| Crystal | Symmetry | Case | Functional | Remark | Result |
|---|---|---|---|---|---|
| In2Zr | I41/amd, tetragonal | r2SCAN-relaxed structure | GGA-PBEsol | - | vF (Fermi-surface average) 5.45 ×10⁵ m/s |
| hydroxyl-terminated α-Al2O3(0001) (15.3 μ-OH/nm²) | - | band of the O-H stretch of hydrogen-bonded OH bonded to two Al and Hf (2 modes per cell) at the reacting site after the step O-H* + Hf(MeCp)2Me(OMe) → O-Hf(MeCp)2(OMe)* + CH4, supercell cross-section 1.4 nm² | GGA-PBEsol | not checked against measurements; the product may have lower forms | per-cell infrared absorption intensity for light polarized normal to the surface 130 km/mol |
| clean (100) surface of silicon with p(2×2) ordering of buckled dimers | - | surface Si atom (bonded to 3 Si, and to Si of the adsorbate; 0.3 Å below the adsorbate-free surface's top heavy atom) beside reacted SiH2Cl2 (split into ClH2Si (on Si) and Cl (on Si)), θ = 0.85 nm⁻² | r2SCAN+rVV10 | other products may be lower | minimum bond distance r_min(Si–Si) 2.36 Å; longest Si–Si bond length 2.41 Å; Si–Si(adsorbate) bond length 2.33 Å |
| β-gallia | - | H_i-Fe_Ga complex, charge +1, spin 5/2, on the Ga site with 6 O at a mean 2.00 Å, about Cs symmetry, nucleus: Ga with 6 O at 1.93 to 2.08 Å, 3.06 Å from the atom with the most spin, mean of 2 alike | HSE | the isotropic part lacks core polarization | gallium-69 contact hyperfine constant 3.81 MHz; anisotropic part (A∥ − a_iso)/2 of the ⁶⁹Ga hyperfine interaction 0.74 MHz |
| AlBr adsorbed on the Al/Sc termination of Al3Sc(111) | - | - | optB88-vdW//rev-vdW-DF2 | the same calculation in rev-vdW-DF2 missed its lab check | adsorbate binding energy (negative = attractive) -1.99 eV; ΔEf (vs. Al(s), HBr(g), H2(g)) -1.79 eV |
| a-Ga-Zn-O (cation ratio Ga:Zn = 1:2) | - | Zn atom (with a share of the trapped electrons; neighbours O at 1.96, 2.07 and 2.13 Å; nearest metal Zn at 2.36 Å; 4.11 Å from the defect) at interstitial H (charge -1; as a hydroxyl; nearest metals Zn at 2.4 Å, Ga at 2.4 Å, Zn at 2.4 Å, Zn at 2.7 Å and Zn at 2.7 Å) | r²SCAN | not checked against measurements; a learned potential made the glass; metals trap two of the electrons, and in HSE06 such forms are almost never as stable as charge +1; without the cell's charged background, about 0.2 eV higher per unit of positive charge; with the core hole its sign may differ | initial-state Zn 1s core-level binding energy shift relative to the Zn average in the defect-free film 0.53 eV; initial-state Zn 1s core-level binding energy shift relative to the same atom in the defect-free structure 0.38 eV |
| Si2N2O | Cmc21 | C on N's site next to O on N's site, charge +1, C1 symmetry, atom: the defect's C, with 3 Si as neighbours | PBEsol at r2SCAN's lattice | - | Einstein frequency along the stiffest axis (all other atoms fixed) 933 1/cm |
| polar orthorhombic (Pca21) ZrO2 with Sr on 6.25% of the cation sites and compensating vacancies on 3.12% of the O sites | - | stress-free, one quasi-random Zr30Sr2O62 cell, single domain, axis 1 the long one and 3 along the polarization as counted from fluorite | r2SCAN+rVV10 | not checked against measurements | piezoelectric coefficient e33 -1.59 C/m²; piezoelectric coefficient e31 -1.23 C/m²; piezoelectric coefficient e32 -2.11 C/m²; piezoelectric coefficient e15 -0.29 C/m²; piezoelectric coefficient e24 0.57 C/m² |